Simulation summary

At the Boltzmann equation in r2SCAN level, stannite CuZn2GaSe4 shows a proportion of κ_L due to wave-like phonon tunnelling at 300 K (Boltzmann equation, r2SCAN) of 1.84 %, a highest-to-lowest directional ratio of lattice thermal conductivity κ_l at 300 K obtained by solving the BTE with r2SCAN force constants of 1.09, a lattice contribution to the thermal conductivity along the least conducting axis at 300 K, calculated by solving the BTE with the r²SCAN functional of 9.21 W/m-K, an average phonon broadening relative to mode frequency at 300 K from the BTE with the r2SCAN functional of 1.37 % and an average lattice thermal conductivity at 300 K from the Boltzmann transport equation with r2SCAN of 9.47 W/m-K.